## Mg3Ga3Sn (space group P6_3/m)
r²SCAN results
⟨V_Bader⟩(Mg): 7.6 Å^3
⟨V_Bader⟩(Ga): 23.8 Å^3
⟨V_Bader⟩(Sn): 46.7 Å^3

## LaSn2Sb2 (space group Cmcm)
r²SCAN+rVV10 results
DOS at the Fermi level: 0.32 per eV per atom